DFT results

Formula & Space group & Theory & Lowest zone-center optical phonon frequency (negative if imaginary) [cm⁻¹] \\
\hline
Zr3RhIn3Ge2 & P-62m & PBEsol & 49.08 \\